First-principles data

With r2SCAN meta-GGA, we obtain for a neutral Lu interstitial in Lu2O2Se in P63/mmc (30-atom cell) a maximum change in position of a host atom of 0.326 Å.

Calculations on a neutral Na interstitial in Rb₂NaVF₆ in Fm3̄m (supercell of 30 atoms) with DFT (PBEsol) yield a maximum change in position of a host atom of 0.575 Å.

Calculations on a neutral H interstitial in Zr₂Ta₂WC₅ in C2/m (supercell of 30 atoms) with r2SCAN meta-GGA yield a maximum change in position of a host atom of 0.132 Å.

Calculations on a neutral N interstitial in Pd9Au2Zn in P4/mmm (24-atom cell) with r2SCAN meta-GGA yield a maximum change in position of a host atom of 0.063 Å.

Calculations on a neutral Li interstitial in LuPO₄ (lutetium(III) phosphate) in I4₁/a (supercell of 24 atoms) with r2SCAN meta-GGA yield a maximum change in position of a host atom of 0.140 Å.

Calculations on a neutral Sr interstitial in Sr₂PdCu₄Sb₃ in P4̄m2 (supercell of 30 atoms) with r2SCAN meta-GGA yield a maximum change in position of a host atom of 1.440 Å.

With HSE06 hybrid DFT, we obtain for a neutral O vacancy (3-fold site) in ZnBi₂MnO₆ in R3 (supercell of 30 atoms) a maximum change in position of a host atom of 0.240 Å.

With r2SCAN meta-GGA, we obtain for a neutral Mg interstitial in ordered Mg₀.₅Hg₀.₂₅Zn₀.₂₅Te in Pm (supercell of 32 atoms) a maximum change in position of a host atom of 2.619 Å.

With r2SCAN meta-GGA, we obtain for a neutral Y interstitial in Y₃NiIn₃Si₂ in P31m (supercell of 27 atoms) a maximum change in position of a host atom of 2.913 Å.

With r2SCAN meta-GGA, we obtain for a neutral C interstitial in Ni₆In₂C in Fm3̄m (supercell of 36 atoms) a maximum change in position of a host atom of 0.029 Å.

Calculations on a neutral N interstitial in Ti2NbZn in I4/mmm (36-atom cell) with r2SCAN meta-GGA yield a maximum change in position of a host atom of 0.156 Å.

Calculations on a neutral Te interstitial in ordered ScTe₀.₅Se₀.₅ in R3̄m (supercell of 28 atoms) with r2SCAN meta-GGA yield a maximum change in position of a host atom of 1.487 Å.